DFT results

compound	space group	system	theory	γ_surf [J/m²]
Zr2Ag3	P4/nmm	(001) surface	DFT-r2SCAN	1.4